r2SCAN+SOC gives hole transport in B8O (Cm) a Seebeck coefficient at 900 K (doping 1e+18 per cm³) of 659 μV/K, a Seebeck coefficient at 900 K (doping 1e+19 per cm³) of 463 μV/K, a Seebeck coefficient at 900 K (doping 1e+20 per cm³) of 287 μV/K and a Seebeck coefficient at 900 K (doping 1e+21 per cm³) of 168 μV/K.
r2SCAN+SOC gives electrons in Na5Y4Si4O16F (I-4) a Seebeck coefficient at 900 K (doping 1e+18 per cm³) of -556 μV/K, a Seebeck coefficient at 900 K (doping 1e+19 per cm³) of -358 μV/K and a Seebeck coefficient at 900 K (doping 1e+20 per cm³) of -173 μV/K.
r2SCAN+SOC gives CB electrons in alpha-HfNBr a Seebeck coefficient at 900 K (doping 1e+18 per cm³) of -591 μV/K, a Seebeck coefficient at 900 K (doping 1e+19 per cm³) of -393 μV/K, a Seebeck coefficient at 900 K (doping 1e+20 per cm³) of -196 μV/K and a Seebeck coefficient at 900 K (doping 1e+21 per cm³) of -40 μV/K.
r2SCAN+SOC predicts that CB electrons in SrCu2O2 (I4_1/amd) has a Seebeck coefficient at 900 K (doping 1e+18 per cm³) of -688 μV/K, a Seebeck coefficient at 900 K (doping 1e+19 per cm³) of -491 μV/K, a Seebeck coefficient at 900 K (doping 1e+20 per cm³) of -300 μV/K and a Seebeck coefficient at 900 K (doping 1e+21 per cm³) of -132 μV/K.
HSE06+SOC predicts that electrons in PdAl (P213) has a Seebeck coefficient at 900 K (doping 1e+18 per cm³) of 33 μV/K, a Seebeck coefficient at 900 K (doping 1e+19 per cm³) of 33 μV/K, a Seebeck coefficient at 900 K (doping 1e+20 per cm³) of 33 μV/K and a Seebeck coefficient at 900 K (doping 1e+21 per cm³) of 28 μV/K.
HSE06+SOC gives hole transport in thortveitite-type Zn2P2O7 a Seebeck coefficient at 900 K (doping 1e+18 per cm³) of 710 μV/K, a Seebeck coefficient at 900 K (doping 1e+19 per cm³) of 512 μV/K, a Seebeck coefficient at 900 K (doping 1e+20 per cm³) of 316 μV/K and a Seebeck coefficient at 900 K (doping 1e+21 per cm³) of 141 μV/K.
HSE06+SOC predicts that CB electrons in Ba2AgSbO6 (I4/m) has a Seebeck coefficient at 900 K (doping 1e+18 per cm³) of -827 μV/K, a Seebeck coefficient at 900 K (doping 1e+19 per cm³) of -629 μV/K, a Seebeck coefficient at 900 K (doping 1e+20 per cm³) of -430 μV/K and a Seebeck coefficient at 900 K (doping 1e+21 per cm³) of -231 μV/K.
HSE06+SOC gives holes in ZrTi2Pt4Sb4 (I-42m) a Seebeck coefficient at 900 K (doping 1e+18 per cm³) of 762 μV/K, a Seebeck coefficient at 900 K (doping 1e+19 per cm³) of 571 μV/K, a Seebeck coefficient at 900 K (doping 1e+20 per cm³) of 374 μV/K and a Seebeck coefficient at 900 K (doping 1e+21 per cm³) of 186 μV/K.